Calculated properties

Zn2InSbO6 in No. 146 by r2SCAN => most intense Raman peak 701 cm-1, percentage of the total Raman spectral area in the strongest line 37, Raman scattering efficiency of the most intense mode 110 ×10⁻⁹ per cm per sr, differential Raman cross section per unit volume summed over all lines 310 ×10⁻⁹ per cm per sr, mean optical dielectric constant 4.30